First-principles data

According to PW91, vacancy-ordered double perovskite cesium hexachlorotungstate(IV) has a mean density of states in a window of roughly ±0.2 eV centred on EF of 1.330 states/eV per atom.

According to PBE+D3(BJ), CuIn₂ [I4/mcm, No. 140] (under 20 GPa) has a mean density of states in a window of roughly ±0.2 eV centred on EF of 0.311 states/eV per atom and a ΔH relative to Fm3̄m of -148.2 meV/atom.